Simulation summary

amorphous Si3N4 surface with 4.3 NH2 nm⁻² and 4.3 NH nm⁻², dimethylbis(methylcyclopentadienyl)hafnium adsorbed, 2.33 nm² cell
functional: transition-state theory on r2SCAN+rVV10
remark: not checked against measurements; one patch of a glass that a learned potential made; the slab has a lower form
Arrhenius activation energy of molecular desorption (250 °C): 0.78 eV
log10 of the prefactor of molecular desorption in s⁻¹ (250 °C): 17.9
log10 of the rate constant of molecular desorption in s⁻¹ (150 °C): 8.5
log10 of the rate constant of molecular desorption in s⁻¹ (250 °C): 10.3
log10 of the rate constant of molecular desorption in s⁻¹ (350 °C): 11.5
log10 of the rate constant of molecular desorption in s⁻¹ (450 °C): 12.4

wurtzite Al0.75Sc0.25N with Gd on 8.33% of the cation sites, stress-free, one quasi-random Al32Sc12Gd4N48 cell, single domain
functional: r2SCAN+rVV10
remark: this method missed its lab check
piezoelectric constant d33: 17.5 pm/V
piezoelectric constant d31: -6.7 pm/V
piezoelectric constant d15: -3.5 pm/V
piezoelectric constant d33,f of a clamped film (along c): 10.09 pm/V

W(110) (clean surface), reaction MoOCl4 → MoOCl3* + Cl* at a full inhibitor layer of acetic acid (bound by AcOH → C2H3O2* + ½ H2; 7.4 per nm²), less one molecule per cell,, 1.48 nm² cell, gas at 10 Pa
functional: transition-state theory on rev-vdW-DF2//r2SCAN+rVV10
remark: not checked against measurements; a product has no bond to the surface, and might desorb; each molecule is taken to wait as the bound ion; the inhibitors move aside, over an unknown barrier; the top may be a constrained point on the way into the layer; with estimated vibrations
log10 of the reverse rate constant in s⁻¹ (400 °C): 5.7

gas-phase reaction Ru(C2Me2)(CO)4 → Ru(CO)4 + butyne, C2Me2: 2-butyne, butyne: 2-butyne
functional: r2SCAN-D4//PBE0-D3(BJ)
remark: this method missed its lab check
bond dissociation enthalpy at 298 K: 114.2 kJ/mol

amorphous Si42C10O64 cell representing H-free SiOC with 9 at.% C, one triplet O2 molecule, at one cell's lowest site, centred 3.08 Å from the nearest atom of the undisturbed glass, closest contact O to O 3.02 Å
functional: r2SCAN+rVV10
remark: not checked against measurements; the glass is a bond-switching model; the search can miss sites where the gas takes an electron or reacts
solution energy (from the free gas, negative if bound): -0.28 eV
zero-point correction to the solution energy: 0.02 eV

(001) SrTiO3/BaZrO3 perovskite SL, 3 and 1 cation planes in turn, stress-free, space group Pc
functional: PBEsol
remark: not checked against measurements
lowest zone-center optical phonon (40-atom cell, no LO-TO splitting): 52 cm-1
highest zone-center optical phonon (40-atom cell, no LO-TO splitting): 821 cm-1

I overlayer of adatoms on Si-terminated NbSi2(10-12), 1.53 nm² cell
functional: rev-vdW-DF2
work function (5.2 per nm²): 4.75 eV
mean Bader charge per adsorbate (5.2 per nm²): -0.40 e

methylated amorphous SiO2 (a model of SiOCH), with 2.8 Si-CH3 and 1.4 OH per nm², reaction O-H* + Ru(cymene)(chd) → O-Ru(cymene)(chd·H)* (Ru(cymene)(chd) = (1,3-cyclohexadiene)(p-cymene)ruthenium) at a full inhibitor layer of (dimethylamino)trimethylsilane (bound by SiMe3(NMe2) + H* → SiC3H9* + C2H7N; 0.7 per nm²), 1.45 nm² cell, gas at 10 Pa
functional: transition-state theory on optB88-vdW//r2SCAN+rVV10
remark: not checked against measurements; from a constrained structure, not a true saddle; one patch of a glass that a learned potential made; the product can fall back, so it assumes a further step that takes 1 s; the slab may have a lower form; with estimated vibrations
log10 of the net rate per site in s⁻¹, ignoring competing reactions (150 °C): -9.7
log10 of the net rate per site in s⁻¹, ignoring competing reactions (250 °C): -9.5
log10 of the net rate per site in s⁻¹, ignoring competing reactions (350 °C): -10.5

Co(0001) (clean surface), reaction MoO2Cl2 → MoO2Cl* + Cl* at a full inhibitor layer of ethanol (bound by EtOH → C2H5O* + ½ H2; 5.4 per nm²), 1.47 nm² cell
functional: rev-vdW-DF2//r2SCAN+rVV10
remark: not checked against measurements; from a constrained structure, not a true saddle; the inhibitors move aside, over an unknown barrier; the top may be a constrained point on the way into the layer
transition-state energy (relative to the separated reactants): -0.01 eV

non-crystalline In–Ga–Zn oxide with [In]:[Ga]:[Zn] = 3:1:1, metal with a share of the trapped electrons at an O vacancy (charge 0)
functional: r2SCAN
remark: such values missed their lab check, which had only other elements; a learned potential made the glass; some sites may ionize in a larger cell; some sites include a lasting rearrangement of the glass
size of the quadrupole coupling C_Q of ¹¹⁵In (mean over 20 sites where that is In): 228 MHz
size of the quadrupole coupling C_Q of ¹¹⁵In (lowest of 20 sites where that is In): 122 MHz
size of the quadrupole coupling C_Q of ¹¹⁵In (highest of 20 sites where that is In): 443 MHz
scatter (1σ) of the size of the quadrupole coupling C_Q of ¹¹⁵In (over 20 sites where that is In): 84 MHz
size of the quadrupole coupling C_Q of ¹¹⁵In (mean over the 15 sites where it's bonded to 4 O): 221 MHz
size of the quadrupole coupling C_Q of ¹¹⁵In (mean over the 3 sites where it's bonded to 5 O): 166 MHz

HfO2:Sr (Pca2₁, 3.12% cation-site substitution, 1.56% of O sites vacant for charge balance), (111) film at -1% biaxial strain, one quasi-random Hf31SrO63 cell, single domain, axis 1 the long one and 3 along the polarization as counted from fluorite
functional: LDA
remark: not checked against measurements
elastic constant C44: 94 GPa
elastic constant C55: 98 GPa
elastic constant C66: 134 GPa

non-crystalline In–Ga–Zn oxide with [In]:[Ga]:[Zn] = 3:1:2, H atom (of a hydroxyl; nearest O at 0.989 and 1.69 Å; its O has Ga at 1.91 Å (which has 5 O), Zn at 2.02 Å (4 O)) at interstitial H (charge -1; as a hydroxyl; nearest metals Zn at 2.3 Å, Ga at 2.4 Å, Zn at 2.7 Å, In at 2.8 Å and Ga at 2.8 Å)
functional: LAK on r2SCAN geometries
remark: such values missed their lab check, which had only other elements; a learned potential made the glass; it may ionize in a larger cell; metals trap two of the electrons, and in HSE06 such forms are almost never as stable as charge +1; includes a lasting rearrangement of the glass
quadrupole coupling C_Q of ²H: 0.218 MHz
field-gradient asymmetry η: 0.03

hydroxylated α-Al2O3(0001), with 15.3 bridging OH per nm², reaction O-H* + TaCl5 → O-TaCl4* + HCl (first ligand exchange), 1.37 nm² cell
functional: r2SCAN+rVV10
remark: not checked against measurements
adsorption energy before reaction (negative if bound): -1.41 eV
reaction energy (from the separated reactants to the separated products): -0.74 eV
reaction energy (from the separated reactants to the separated products, at the best site found): -1.62 eV
reaction energy (from the separated reactants to the adsorbed products, before desorption): -1.25 eV
desorption energy of the gaseous product: 0.51 eV

chlorine–tantalum neutral-atom pair in isolation, lowest electronic state found, relative to the separate atoms
functional: scalar-relativistic Hartree-Fock
remark: not checked against measurements; lacks spin-orbit coupling, which matters here
interaction energy (1.6 Å apart): 8.493 eV
interaction energy (1.8 Å apart): 1.078 eV
interaction energy (2 Å apart): -2.249 eV

the reaction Ta(CH3)2Cl2* → Ta(CH3)Cl2* + CH3* on Al-terminated Al3Ta(110)
functional: optB88-vdW//rev-vdW-DF2
remark: this method puts whole depositions too far uphill
reaction energy (each species adsorbed separately): 0.10 eV

gallium arsenide (GaAs), B at the Ga position paired with a vacancy on the Ga sublattice, charge -3
functional: r2SCAN
remark: such values missed their lab check, which had only other elements; one k-point can split like atoms by about 0.3 eV
initial-state Ga 2p binding-energy shift from the perfect crystal (mean over 2 atoms 3.2 Å from the defect's centre): -0.71 eV
initial-state Ga 2p binding-energy shift from the perfect crystal (mean over 2 atoms 3.3 Å from the defect's centre): -0.71 eV
initial-state Ga 2p binding-energy shift from the perfect crystal (mean over 2 atoms 4.4 Å from the defect's centre): -0.79 eV
initial-state Ga 2p binding-energy shift from the perfect crystal (mean over 4 atoms 5.2 Å from the defect's centre, the lower in value of 2 sorts there): -0.80 eV
initial-state Ga 2p binding-energy shift from the perfect crystal (mean over 2 atoms 5.2 Å from the defect's centre, the higher in value of 2 sorts there): -0.42 eV

Cu(111) (clean surface), benzotriazole adsorbed, 0.88 nm² cell, gas at 10 Pa
functional: transition-state theory on r2SCAN+rVV10
log10 of the equilibrium fractional coverage by the intact molecule, ignoring reactions (250 °C): -3.4

bare ruthenium (0001) substrate, band of the antisymmetric C-H stretch of CH3 bonded to Si (2 modes per cell) at the reacting site before the step Cl* + SiMe3* → SiMe3Cl (earlier: SiMe3Cl dissociates at its bond to Cl), 1.0 nm² cell
functional: r2SCAN+rVV10
remark: not checked against measurements
infrared intensity (per cell, field normal to the surface): 3.5 km/mol

gas-phase dissociative ionization e⁻ + SiH3(vinyl) → SiH2(vinyl) + H⁺ + 2 e⁻
functional: PBE0-D3(BJ)//ωB97X-D3(BJ)
remark: not checked against measurements
thermochemical threshold energy at 0 K: 17.25 eV

the aqueous cleavage of the Hf-O bond of Hf(OH)3-OSi(OH)3 (a cluster model of a silicate of Hf) by water, 3 further explicit waters, in pure water, hydrolysis
functional: r2SCAN-D4/SMD//B3LYP-D4
remark: this method missed its lab check; the metal has fewer neighbors than in many solids, so may react far more easily than its film; the metal may hold too few waters; ωB97M-V's barriers on metals are below measured ones; forms with a further bridge, which can be much lower, were left out
Gibbs energy barrier at 25 °C (largest rise from the reactants or any minimum reached first): 44.5 kJ/mol
log10 of the Eyring rate per bond in s⁻¹ (25 °C, in pure water): 5.0

gas-phase dissociation AsH2(tBu)⁺ → AsH2⁺ + tBu
functional: ωB97M-V//ωB97X-D3(BJ)
remark: not checked against measurements
dissociation energy at 0 K: 3.18 eV

an O vacancy near the interface of amorphous Al2O3 on bixbyite In2O3(001), 1.9 Å into the amorphous Al2O3 from interface 1, total charge 0, reaction: the O vacancy + H2 → 2 H on its cations
functional: HISS
remark: one path at one site in one model; not checked against measurements
energy of the final state relative to the neutral site alone and H2 in the gas: -0.46 eV

Cu substituting for Ru at the Σ7 (321)[-111] symmetric tilt grain boundary in CsCl-type RuAl, one solute atom per 1.00 nm²
functional: RPBE
remark: not checked against measurements
Rice-Wang change in the work of separation per solute atom (negative if embrittling) (solute at its most stable site on either fracture surface): -0.37 eV

a free-standing (100) film of 6 cation layers cut from antipolar orthorhombic (Pbca) HfO2, indexed on a 10.0 × 5.2 × 5.0 Å cell, with 2 NH3 taken up on each face per 26 Å² cell
functional: one-shot HSE06 on r2SCAN+rVV10 orbitals and geometries
remark: this method missed its lab check; sensitive to the arrangement of H; the k-mesh can miss a band edge
ionisation energy (from the bulk band edge, mean of both faces): 6.16 eV

amorphous Si2N2O with surface coverages of 1.7 nm⁻² for NH2, 3.4 nm⁻² for OH and 3.4 nm⁻² for NH, reaction GeH4 → GeH3* + H* (with the H going to the surface's N or O, opening one of the surface's Si-N bonds), 1.18 nm² cell, gas at 10 Pa
functional: transition-state theory on HSE06-D3(BJ)//r2SCAN+rVV10
remark: r2SCAN+rVV10 missed its lab check on sticking probabilities; an unconfirmed saddle; its edge-sharing tetrahedra may be unusually reactive; one patch of a glass that a learned potential made; the slab has a lower form; with estimated vibrations
log10 of the rate constant of the reaction from the adsorbed state in s⁻¹ (250 °C): -4.8

an O vacancy near the interface of amorphous HfO2 on amorphous SiO2, 0.8 Å into the amorphous SiO2 from interface 1, total charge 0, reaction: the O vacancy + H2 → 2 H on its cations
functional: RPBE
remark: one path at one site in one model; the bonds that change differ from those named; may include a change elsewhere in the stack; not checked against measurements
forward barrier: 2.73 eV
reverse barrier: 2.02 eV
reaction energy (final less initial state): 0.71 eV

the reaction HCOOH* → CHOH* + O* on Rh(211) precovered with 1.7 hfac per nm², 1.78 nm² cell, hfac: hexafluoroacetylacetonate
functional: r2SCAN+rVV10//rev-vdW-DF2
remark: not checked against measurements; the search may have missed a lower arrangement of the layer; the slab's lower magnetic state isn't used
reaction energy (each species adsorbed separately): 0.16 eV

(100) silicon with a 2×1 dimer reconstruction and every dimer atom singly F-terminated, etch step (*Si)2(*SiF)SiF + H2O(g) → (*Si)2(*SiF)Si(OH) + HF(g) (H2O replacing F), 1.18 nm² cell
functional: RPBE//r2SCAN+rVV10
remark: not checked against measurements
adsorption energy before reaction (negative if bound): -0.07 eV
reaction energy (from the separated reactants to the separated products): 0.34 eV
reaction energy (from the separated reactants to the adsorbed products, before desorption): 0.24 eV
desorption energy of the gaseous product: 0.10 eV

gaseous CoCl
functional: ωB97M-V//ωB97X-D3(BJ)
ground-state spin multiplicity: 3

germanium (100) surface in the 2×1 reconstruction with one hydrogen atom bonded to each dimer atom, C atom (in C9H24HfN3; bonded to 2 H, N and C; one of 3 alike) of the adsorbed product of the step Ge-H* + Hf(NEtMe)4 → Ge-Hf(NEtMe)3* + HNEtMe, coverage 0.78 per nm²
functional: PBEsol ΔSCF on r2SCAN+rVV10 geometries
remark: not checked against measurements; the product may have lower forms
core-level C 1s binding-energy shift (relative to C bonded to 2 H, N and C in gaseous Hf(NEtMe)4): -0.23 eV

AlH(CH3)2 adsorbed on the Al/Rh-terminated RhAl(110) surface
functional: detailed balance with unit sticking on optB88-vdW//rev-vdW-DF2
remark: the same calculation in rev-vdW-DF2 missed its lab check on binding energies; a bond is so stretched that an adsorbate may be little more than its pieces
log10 of the desorption rate constant in s⁻¹ (200 °C): -7.6
log10 of the desorption rate constant in s⁻¹ (300 °C): -3.4
log10 of the desorption rate constant in s⁻¹ (400 °C): -0.5

low-density amorphous InGaZnO4 (4.75 g/cm³), Ga atom (bonded to 4 O at 1.85 to 1.88 Å), defect-free, quenched sample 5
functional: HSE06 on r2SCAN geometries
remark: such values missed their lab check; a learned potential made the glass
quadrupole coupling C_Q of ⁷¹Ga: 5.9 MHz